Ag at the Σ7 (0001) twist grain boundary in hcp Ru, substituting for Ru 1.1 Å from the boundary plane, one solute atom per 1.33 nm²; r2SCAN (remark: this method missed its lab check); segregation energy from a substitutional site in bulk Ru (negative if bound): -0.63 eV
freestanding (001)-oriented antipolar Pbca Hf<sub>0.5</sub>Zr<sub>0.5</sub>O<sub>2</sub> thin film with a thickness of 6 cation layers, indexed on a 10.0 × 5.2 × 5.1 Å cell, Hf and Zr in alternate planes, bare, doped with 1 Si for Hf per 53 Å² cell, dopants in the second cation layer; r²SCAN+rVV10 (remark: not checked against measurements); solution energy (taking up α-cristobalite and giving off monoclinic HfO2): 0.751 eV per Si; change on doping in the vacuum-level step (face near the dopants minus far face): 0.99 eV
the gas-phase ligand exchange SiHCl3 + SiF4 → SiCl3F + SiHF3; PW6B95-D3(BJ)//ωB97X-D3(BJ) (remark: not checked against measurements); reaction enthalpy at 298 K: 4.5 kJ/mol
the reaction Ni(CO)4* → Ni(CO)3* + CO* on Si-terminated NiSi2(111) precovered with 15.6 Si per nm², 1.15 nm² cell; harmonic transition-state theory on optB88-vdW//rev-vdW-DF2 (remark: the same calculation in rev-vdW-DF2 missed its lab check on clean surfaces' barriers); log10 of the forward rate constant in s⁻¹ (200 °C): 4.9; log10 of the forward rate constant in s⁻¹ (300 °C): 6.0; log10 of the forward rate constant in s⁻¹ (400 °C): 6.9; log10 of the backward rate constant in s⁻¹ (300 °C, per site at unit coverages): 4.7; log10 of the reaction probability per collision from the gas (300 °C): -6.6
NiAl (space group Pm-3m), vacancy-mediated Cr diffusion, substitutional on the Al site, paired with V_Al; PBEsol on r²SCAN geometries (remark: not checked against measurements; activation energies built on it missed their lab check); migration barrier (in all three dimensions): 2.38 eV; top of the highest hop in which the guest moves (above the lowest guest-vacancy pair): 2.38 eV
β-Si<sub>3</sub>N<sub>4</sub>(0001) surface terminated with 6.0 NH<sub>2</sub> and 6.0 NH per nm², gain peak (mostly the N-H stretch of hydrogen-bonded NH2 bonded to Si; the higher in wavenumber of 2 such) in the infrared difference spectrum (after less before, reacting groups only, field normal to the surface, 20 cm-1 line width) of the step N-Hf(NH2)(NMe2)2* + NH3 → N-Hf(NH2)2(NMe2)* + HNMe2 (earlier: Hf(NMe2)4 binds at N-H and loses NMe2 as HNMe2, then NH3 replaces the grafted group's NMe2 with NH2, releasing HNMe2), simulation cell of 1.5 nm²; r²SCAN+rVV10 (remark: not checked against measurements; the product may have lower forms); infrared intensity gained (per cell, as that of one line of the same height): 5.9 km/mol
amorphous In-Ga-Zn oxide (In:Ga:Zn = 2:3:1), O atom (bonded to 1 In and 2 Ga; 3.38 Å from the defect) at interstitial H (charge +1; as a hydroxyl; nearest metals Ga at 2.3 Å, Ga at 2.6 Å, In at 2.6 Å, In at 3.0 Å and Ga at 3.0 Å); LAK on r²SCAN geometries (remark: such values missed their lab check; a learned potential made the glass); quadrupole coupling C_Q of ¹⁷O: 5.26 MHz
gaseous ZnMe(OiPr), name: isopropoxo(methyl)zinc; binary-encounter-Bethe (BEB) theory on G0W0 levels//ωB97X-D3(BJ) (remark: not checked against measurements); total electron-impact ionization cross section at 10 eV: 0.0556 Å²; total electron-impact ionization cross section at 12 eV: 0.534 Å²; total electron-impact ionization cross section at 15 eV: 2.00 Å²; total electron-impact ionization cross section at 20 eV: 5.45 Å²; total electron-impact ionization cross section at 30 eV: 10.6 Å²; total electron-impact ionization cross section at 50 eV: 15.2 Å²
Cs single atom on free-standing 1H-phase MoS<sub>2</sub> monolayer with one Nb dopant occupying one Mo site; r²SCAN+rVV10 (remark: this method missed its lab check); binding energy (at its deepest site, against the free atom, positive if bound): 4.01 eV; energy relative to the free atom (at the transition state for passing through): 11.59 eV; energy relative to bulk Cs (at its deepest site): -3.24 eV; energy relative to bulk Cs (at the transition state for passing through): 12.37 eV; energy relative to an adatom on the pristine sheet (at its deepest site): -1.84 eV; energy relative to an adatom on the pristine sheet (at the transition state for passing through): 13.77 eV
Ia-3 In<sub>2</sub>O<sub>3</sub> containing 1.9×10²¹ Bi atoms/cm³ in place of 6.25% of the In atoms, ordered neutral dopants, site CN = 6 (O neighbors), undoped-host lattice (r2SCAN), site sym. -3, w/o SOC; HSE06 on r²SCAN geometries (remark: not checked against measurements; another form is close in energy, and other methods may prefer it); mean energy of the Bi p level in the conduction band (above the valence band edge): 5.72 eV; bottom of the Bi p level in the conduction band (above the valence band edge): 5.72 eV; top of the Bi p level in the conduction band (above the valence band edge): 5.72 eV; filling of the Bi p level in the conduction band: 0.0 %; share on Bi of the Bi p level in the conduction band: 34 %
amorphous 3:2:1 indium-gallium-zinc oxide, In atom (bonded to 5 O and 1 H; to 6 O without the defect; 2.30 Å from the defect) at an O vacancy holding one H (charge +1; as H on metal; the missing O was bonded to 2 In and 1 Ga; nearest metals Ga at 1.8 Å, In at 2.2 Å, In at 2.3 Å, In at 3.6 Å and Ga at 3.7 Å); LAK on r²SCAN geometries (remark: such values missed their lab check, which had only other elements; a learned potential made the glass); quadrupole coupling C_Q of ¹¹⁵In: 203 MHz
zinc blende SiGe (space group F-43m), pair made of Si-site Ga and a Si monovacancy, an ordered alloy, charge 0, spin 1/2, about C1 symmetry, nucleus: Ga with 4 Ge at 2.42 to 2.56 Å, part of the defect, 4.38 Å from the atom with the most spin; r²SCAN on HSE06 geometries (remark: rough, as it's sensitive to the k-mesh; the isotropic part lacks core polarization; in a test radical the isotropic part was over 25% off the all-electron value); isotropic ⁶⁹Ga hyperfine coupling a: -6.99 MHz; axial ⁶⁹Ga hyperfine coupling b (A∥ = a + 2b): 2.34 MHz
bare Ir(111), ordered monolayer of the carboxylic acid C5H10O2 (R-COOH → RCOO* + ½ H2, R = butyl), 5.24 molecules per nm², 1 per cell; r²SCAN+rVV10 on rev-vdW-DF2 geometries (remark: not checked against measurements; a thicker slab probably binds a little more strongly); reaction energy per molecule (from the uncoated surface and the gas, negative if favourable): -1.20 eV
wurtzite AlN (space group P63mc), Ta on Al's site, charge 0, spin 1, about C3v symmetry; r²SCAN on HSE06 geometries; net spin on all the Al atoms: 0.26 electrons; net spin on all the N atoms: 0.47 electrons; net spin on all the Ta atoms: 1.27 electrons
Si diffusion into the Cu(100) surface, 1.7 Si per nm², inward diffusion, most stable site on the surface to most stable site at 2.15–4.3 Å depth; r²SCAN+rVV10 + harmonic transition-state theory on rescaled rev-vdW-DF2 geometries and vibrations (remark: not checked against measurements; a whole plane shifted sideways, so it may depend on the slab's size; the saddle leads to a state with a displaced host atom); log10 of the rate constant in s⁻¹ (200 °C): -18.6; log10 of the rate constant in s⁻¹ (300 °C): -13.1; log10 of the rate constant in s⁻¹ (400 °C): -9.3
reaction ZrCp2Cl* → ZrCpCl* + (Cp)* on Al-terminated D023-ZrAl3(110); harmonic transition-state theory on r²SCAN+rVV10//rev-vdW-DF2 (remark: the same calculation in rev-vdW-DF2 missed its lab check on barriers; the barrier may be far too high, as the path may not begin at the reactant's lowest pose); log10 of the forward rate constant in s⁻¹ (200 °C): 5.6; log10 of the forward rate constant in s⁻¹ (300 °C): 6.9; log10 of the forward rate constant in s⁻¹ (400 °C): 7.9; log10 of the backward rate constant in s⁻¹ (300 °C, per site at unit coverages): 3.4
hydroxylated (101) face of α-cristobalite SiO<sub>2</sub> with 4.9 OH nm⁻² present as single silanols, band of the Hf-O stretch of OH bonded to Hf (mixed with the bend of OH bonded to Hf; the lower in wavenumber of 2 such; 2 modes per cell) at the reacting site before the step Hf-O-H* + HfCl4 → Hf-O-HfCl3* + HCl (earlier: HfCl4 binds at O-H and loses Cl as HCl, then H2O replaces the grafted group's Cl with OH, releasing HCl (three times)), simulation cell of 1.6 nm²; PBEsol (remark: not checked against measurements); infrared intensity (per cell, field normal to the surface): 2.2 km/mol
5-layer stack of InSe in AbbA CaaC BccB CaaC AbbA stacking, anion positions in capital letters, lowest atomic plane first; optB86b-vdW (remark: not checked against measurements); mean electrostatic potential at layer 2's atoms minus layer 1's (from the bottom): 28.9 mV; mean electrostatic potential at layer 3's atoms minus layer 2's (from the bottom): 11.9 mV; mean electrostatic potential at layer 4's atoms minus layer 3's (from the bottom): -11.9 mV; mean electrostatic potential at layer 5's atoms minus layer 4's (from the bottom): -29.0 mV
ScF<sub>3</sub>(100) (6-fold coordinated site), reaction Sc(NMe2)3* → Sc vacancy + Sc(NMe2)3(g) at a top Sc atom (originally bonded to 6 F), cell area 1.62 nm²; rev-vdW-DF2//r²SCAN+rVV10 (remark: not checked against measurements; a state may be metastable; includes a rearrangement of the surface; the vacancy's form may be peculiar to r2SCAN+rVV10); desorption energy of the etch product: 3.73 eV
the reaction MoCp2Cl2* → Mo(cyclo[CCHCHCHCH])CpCl2* + H* on Mo(110) precovered with 5.7 CH3 per nm², 1.75 nm² cell; optB88-vdW//rev-vdW-DF2 (remark: the same calculation in rev-vdW-DF2 missed its lab check on clean surfaces' barriers); energy of the transition state less that on the clean surface, both relative to the gas: 1.41 eV
the aqueous oxidation of the Si-Ge bond of SiH2(OH)-GeH3 (a cluster model of SiGe) by H2O2 with HF, 3 further explicit waters, etchant at 1 mol/L, its parts already together, multistep oxidation; r²SCAN-D4/SMD//B3LYP-D4 (remark: this method missed its lab check; the change with temperature is unreliable; ωB97M-V's barriers for Ge and SiGe are far above those from measured etch rates); log10 of the Eyring rate per bond in s⁻¹ (80 °C, 1 mol/L of preassociated etchant): 3.8
gas-phase proton-transfer reaction SiH<sub>2</sub>Cl<sub>2</sub> + H<sub>2</sub> → SiH<sub>3</sub>Cl + HCl; transition-state theory with Eckart tunneling on ωB97M-V//ωB97X-D3(BJ) (remark: this method missed its lab check on rates); log10 of the reaction probability per collision (100 °C, high-pressure limit): -33.8; log10 of the reaction probability per collision (200 °C, high-pressure limit): -27.4; log10 of the reaction probability per collision (300 °C, high-pressure limit): -23.1; log10 of the reaction probability per collision (400 °C, high-pressure limit): -20.1
one O2 molecule on free-standing graphene with a divacancy; RPBE-D3(0) on r²SCAN+rVV10 geometries (remark: r2SCAN+rVV10 missed its lab check on the few such cases measured; the molecule can also react with the sheet); adsorption energy (in its physisorption well, negative if bound): -0.095 eV
tetragonal PbTiO<sub>3</sub>, Ti-site Sr; DD-RSH-CAM (remark: a further charge may be stable); highest stable charge: 0.00 e; lowest stable charge: -2 e